DFT results

Task: estimate the r²SCAN result for Mg3ZnO4 (Pm-3m).
Answer: strongest Raman line efficiency 0 ×10⁻⁹ per cm per sr, total Raman efficiency 0 ×10⁻⁹ per cm per sr and mean electronic permittivity 3.43

Task: estimate the r²SCAN+rVV10 and r²SCAN result for rock salt lead selenide.
Answer: strongest Raman line efficiency 0 ×10⁻⁹ per cm per sr, total Raman efficiency 0 ×10⁻⁹ per cm per sr and mean electronic permittivity 17.59
In the lab, PbSe (Fm-3m) shows an electronic permittivity of 24 (cubic).

Task: estimate the r²SCAN result for L12 Pd3La.
Answer: strongest Raman line efficiency 0 ×10⁻⁹ per cm per sr and total Raman efficiency 0 ×10⁻⁹ per cm per sr

Task: estimate the r²SCAN result for potarite (HgPd).
Answer: strongest Raman line efficiency 0 ×10⁻⁹ per cm per sr and total Raman efficiency 0 ×10⁻⁹ per cm per sr